First-principles data

## gaseous MoO2Cl(OH)⁻, doublet, anion of: chloro(hydroxo)dioxomolybdenum
ωB97X-D3(BJ) results
largest angle subtended at Mo by two O atoms: 116 °